Computed values

Task: estimate the HSE06 on r2SCAN geometries result for AlSb (F-43m) at a substitutional Ge doping level of 5.4×10²⁰ cm⁻³ (Sb-site dopant fraction x = 3.12%) (periodic doping, neutral charge state, lattice vectors held at pristine r2SCAN+rVV10 values, SOC off) (remark: not checked against measurements).
Answer: free-hole count per dopant 1 and calculated E<sub>C</sub> − E<sub>V</sub> of the undoped host 1.739 eV

Task: estimate the LAK on r2SCAN geometries result for Si (Fd-3m) with Be on 3.12% of the Si sites (1.5×10²¹ cm⁻³) (periodic array of neutral dopants, at the undoped r2SCAN lattice, no spin-orbit coupling) (remark: not checked against measurements).
Answer: free-hole count per dopant 2

Task: estimate the HSE06 on r2SCAN geometries result for InSb (F-43m) at a substitutional Si doping level of 9.0×10²⁰ cm⁻³ (Sb-site dopant fraction x = 6.25%) (periodic doping, neutral charge state, lattice vectors held at pristine r2SCAN+rVV10 values, SOC off) (remark: not checked against measurements).
Answer: free-hole count per dopant 1 and calculated E<sub>C</sub> − E<sub>V</sub> of the undoped host 0.315 eV

Task: estimate the TASK on r2SCAN geometries result for InAlP2 (P-4m2) with Zn on 6.25% of the Al sites (6.8×10²⁰ cm⁻³) (ordered alloy, periodic array of neutral dopants, at the undoped r2SCAN lattice, no spin-orbit coupling) (remark: not checked against measurements).
Answer: free-hole count per dopant 1

Q: What does LAK on r2SCAN geometries give for ZnTe (F-43m) at a substitutional Sb doping level of 5.6×10²⁰ cm⁻³ (Te-site dopant fraction x = 3.12%) (periodic doping, neutral charge state, lattice vectors held at pristine r2SCAN+rVV10 values, SOC off) (remark: not checked against measurements)?
A: The free-hole count per dopant is 1.

Q: What does LAK on r2SCAN geometries give for AlSb (F-43m) at a substitutional Zn doping level of 5.4×10²⁰ cm⁻³ (Al-site dopant fraction x = 3.12%) (periodic doping, neutral charge state, lattice vectors held at pristine r2SCAN+rVV10 values, SOC off) (remark: not checked against measurements)?
A: The free-hole count per dopant is 1.

Q: What does r2SCAN on r2SCAN+rVV10 geometries give for 2H-MoS2 (P63/mmc) with N on 2.08% of the S sites (7.7×10²⁰ cm⁻³) (bulk layered crystal, periodic array of neutral dopants, at the undoped r2SCAN+rVV10 lattice, no spin-orbit coupling) (remark: not checked against measurements; one dopant per cell can't show mixed charge states)?
A: The free-hole count per dopant is 1.

Q: What does DFT-r2SCAN give for CdTe (F-43m) at a substitutional As doping level of 4.5×10²⁰ cm⁻³ (Te-site dopant fraction x = 3.12%) (periodic doping, neutral charge state, lattice vectors held at pristine r2SCAN+rVV10 values, SOC off) (remark: not checked against measurements)?
A: The free-hole count per dopant is 1.

Q: What does HSE06 on r2SCAN geometries give for SiGe (F-43m) at a substitutional Be doping level of 7.3×10²⁰ cm⁻³ (Ge-site dopant fraction x = 3.12%) (ordered-alloy model without spin-orbit coupling, periodic arrangement of neutral dopant atoms, undoped bulk r2SCAN cell dimensions) (remark: not checked against measurements)?
A: The free-hole count per dopant is 2 and the calculated E<sub>C</sub> − E<sub>V</sub> of the undoped host is 1.091 eV.

Task: estimate the LAK on r2SCAN+rVV10 geometries result for 2H-MoS2 (P63/mmc) with P on 1.56% of the S sites (5.8×10²⁰ cm⁻³) (bulk layered crystal, periodic array of neutral dopants, at the undoped r2SCAN+rVV10 lattice, no spin-orbit coupling) (remark: not checked against measurements).
Answer: free-hole count per dopant 1

Task: estimate the LAK on r2SCAN geometries result for Cd-substituted GaAlAs<sub>2</sub> (P-4m2, 3.12% of Ga atoms replaced, dopant density 3.4×10²⁰ cm⁻³) (ordered-alloy model without spin-orbit coupling, periodic arrangement of neutral dopant atoms, undoped bulk r2SCAN cell dimensions) (remark: not checked against measurements).
Answer: free-hole count per dopant 1

Task: estimate the TASK on r2SCAN geometries result for Si3Ge (P-4m2) with Zn on 6.25% of the Ge sites (7.5×10²⁰ cm⁻³) (ordered alloy, periodic array of neutral dopants, at the undoped r2SCAN lattice, no spin-orbit coupling) (remark: not checked against measurements).
Answer: free-hole count per dopant 2